First-principles data

C20H24CdCl2N4O10 (P-1) by r2SCAN+rVV10 shifted to the HSE06 gap => Abbe number 5.8
Ir$_3$MnCa$_2$ (R$\bar{3}$m) by DFT-r2SCAN => field gradient Vzz (Ir) -24.3 ×10²¹ V/m², field gradient's asymmetry (Ir) 0.47, quadrupole coupling size (Ir) 480 MHz, highest NQR line (Ir) 249 MHz
potassium hexabromoselenate (P4/mnc), missing Br atom (v$_{\mathrm{Br}}$), site 8h at 0.21 0.3 0 by DFT-HSE06 => transition level above valence band (+1/0) 1.28 eV, transition level below conduction band (+1/0) 1.20 eV, transition level above valence band (0/-1) 1.67 eV, transition level below conduction band (0/-1) 0.81 eV
VCsSeS$_2$ (P$\bar{1}$) by r2SCAN+rVV10 shifted to the HSE06 gap => refractive index at long wavelengths 2.60, electronic permittivity 6.84, refractive index at 589 nm 3.23, birefringence at long wavelengths 0.690, birefringence at 589 nm 1.279, onset of direct absorption at 1 per μm 1.75 eV
YAl3C3 (P63/mmc) by r2SCAN + SOC (remark: The undoped crystal's own electrons and holes change the coefficient by 10 μV/K or more up to 10¹⁸ per cm³ at 300 K, up to 10¹⁹ at 600 K and up to 10²⁰ at 900 K, and the second set's often at heavier doping and lower temperature too. Those values, of which some even have their sign reversed, hang on the gap, and on giving electrons and holes the same relaxation time. r2SCAN usually makes a gap too narrow. HSE06 gives these bands a gap of 0.60 eV) => undoped Seebeck coefficient (c, 900 K) 137 μV/K
La2IrIn (P4/mmm) by DFT-r2SCAN => quadrupole coupling size (Ir) 141 MHz, highest NQR line (Ir) 70.6 MHz
IrNi (R$\bar{3}$m), Mössbauer hyperfine parameters of 193Ir by DFT-r2SCAN => quadrupole splitting (Ir) 0.87 mm/s, field gradient Vzz (Ir) 5.61 ×10²¹ V/m², field gradient's asymmetry (Ir) 0.00
Ga7BN8 (Cm), interstitial Ga by r2SCAN with HSE06 band edges (remark: further charges may be stable) => transition level below conduction band (+2/+1) 0.27 eV
In$_3$PtCa$_3$Si$_2$ (P$\bar{6}$2m) by DFT-r2SCAN => field gradient Vzz (Pt) 10.0 ×10²¹ V/m², field gradient's asymmetry (Pt) 0.00
CaIrIn (Pnma), 193Ir Mössbauer spectrum by DFT-r2SCAN => quadrupole splitting (Ir) -1.59 mm/s, field gradient Vzz (Ir) -9.11 ×10²¹ V/m², field gradient's asymmetry (Ir) 0.91
ScZr2Fe (Pnma) by DFT-r2SCAN => mean spins by Hirshfeld partitioning (Fe) 1.41 μB
YNb2Ir2 (I4/mmm), 193Ir Mössbauer spectrum by DFT-r2SCAN => quadrupole splitting (Ir) -3.01 mm/s, field gradient Vzz (Ir) -19.5 ×10²¹ V/m², field gradient's asymmetry (Ir) 0.00
Cs2OsBr2F4 (Fmmm) by r2SCAN+rVV10 => field gradient Vzz (Os) 28.4 ×10²¹ V/m², field gradient's asymmetry (Os) 0.29
weberite-type TaY$_3$O$_7$ (C222$_1$), W-for-Ta substitution (W$_{\mathrm{Ta}}$), in the growth that favours it most by r2SCAN with HSE06 band edges (remark: further charges may be stable) => formation energy with Fermi level in mid gap -0.30 eV
CsAuSe2S (C2/c), 197Au Mössbauer spectrum by r2SCAN+rVV10 => quadrupole splitting (Au) -5.16 mm/s, field gradient Vzz (Au) -48.6 ×10²¹ V/m², field gradient's asymmetry (Au) 0.07
Bi$_2$CaO$_6$ (P$\bar{3}$1m), valence-band holes by HSE06 + SOC (remark: The holes are so heavy that they may hop rather than move in bands, which the calculation assumes) => Seebeck coefficient at 300 K (doping 1e+18 per cm³) 783 μV/K, Seebeck coefficient at 300 K (doping 1e+19 per cm³) 585 μV/K, Seebeck coefficient at 300 K (doping 1e+20 per cm³) 388 μV/K, Seebeck coefficient at 300 K (doping 1e+21 per cm³) 203 μV/K
Zn$_2$Co$_3$Ti$_2$ (R$\bar{3}$m) by DFT-r2SCAN => Curie Weiss temperature 90 K
GaNi$_8$B$_2$ (C2/m) by DFT-r2SCAN => elastic constant (C66) 21.1 GPa, elastic constant (C15) -17.3 GPa, elastic constant (C25) -3.4 GPa, elastic constant (C35) -7.1 GPa
PtPd$_2$Nb (I4/mmm) by DFT-r2SCAN => field gradient Vzz (Pt) -23.2 ×10²¹ V/m², field gradient's asymmetry (Pt) 0.00
InBiBa$_2$S$_5$ (Cmc2$_1$) by r2SCAN+rVV10 => rms displacement at 298 K (In, a) 0.094 Å, rms displacement at 298 K (In, b) 0.117 Å, rms displacement at 298 K (In, c) 0.106 Å, rms displacement at 298 K (S, a) 0.102 Å, rms displacement at 298 K (S, b) 0.111 Å, rms displacement at 298 K (S, c) 0.108 Å
Zn$_3$AuZr$_4$ (Pmm2) by DFT-r2SCAN => field gradient Vzz (Au) 36.6 ×10²¹ V/m², field gradient's asymmetry (Au) 0.21, quadrupole coupling size (Au) 484 MHz, highest NQR line (Au) 244 MHz
TiCu$_2$Rb$_2$S$_4$ (P4$_2$/mcm), Mg-for-Cu substitution (Mg$_{\mathrm{Cu}}$) by DD-RSH-CAM (remark: further charges may be stable) => transition level below conduction band (0/-1) 1.09 eV
AuPd$_5$Sb (P4/mmm), Mössbauer hyperfine parameters of 197Au by DFT-r2SCAN => quadrupole splitting (Au) 0.02 mm/s
HgCuAgSiS$_4$ (I$\bar{4}$) by HSE06 + SOC => undoped Seebeck coefficient (a, 900 K) -579 μV/K, undoped Seebeck coefficient (c, 900 K) -518 μV/K
scheelite lanthanum niobate, vanadium-for-Nb substitution by r2SCAN with HSE06 band edges (remark: further charges may be stable) => transition level above valence band (+2/0) 0.66 eV, transition level below conduction band (+2/0) 5.11 eV, transition level above valence band (0/-1) 4.29 eV, transition level below conduction band (0/-1) 1.48 eV, transition level above valence band (-1/-2) 4.64 eV, transition level below conduction band (-1/-2) 1.14 eV
OsHgAc$_2$O$_8$ (C2/m) by DFT-r2SCAN => field gradient Vzz (Hg) -73.3 ×10²¹ V/m², field gradient's asymmetry (Hg) 0.11, quadrupole coupling size (Hg) 686 MHz, highest NQR line (Hg) 344 MHz
AuCl$_5$ (Cmcm) by r2SCAN+rVV10 => field gradient Vzz (Au) -17.2 ×10²¹ V/m², field gradient's asymmetry (Au) 0.14, quadrupole coupling size (Au) 227 MHz, highest NQR line (Au) 114 MHz
CdSe (P63mc), Gd on Cd's site, site 2a at 0 0 0, in the growth that favours it most by r2SCAN+rVV10 with HSE06 band edges (remark: further charges may be stable) => formation energy with Fermi level at valence band top (charge +1) -0.34 eV, formation energy with Fermi level at valence band top (charge 0) 1.20 eV
C5H9N2NaO6 (P-1) by r2SCAN+rVV10 shifted to the HSE06 gap => computed onset above band gap 0.23 eV
TiCu$_3$O$_4$ (C2/m) by r2SCAN+U => computed least direct gap 1.48 eV
Al$_{0.3125}$Ga$_{0.6875}$Sb/In$_{0.4375}$Ga$_{0.5625}$As$_{0.75}$Sb$_{0.25}$ interface, (001) orientation, at the in-plane lattice constant of InAs by HSE06 + SOC => hole barrier from the first layer into the second 0.178 eV, computed second layer's gap 0.181 eV
PdN$_2$F$_2$ (C2/m) by r2SCAN+rVV10 and r2SCAN => hole polaron mass 6.0 m_e